Formula	Space group	Method	Result
MAX-phase Nb2GaC	-	vdW-DF2	density of states within about 0.2 eV of the Fermi level 0.505 states/eV per atom; energy relative to the R3m structure -5.55 meV/atom
MgZrIrGa	F-43m	r2SCAN meta-GGA	energy of formation -0.66 eV per atom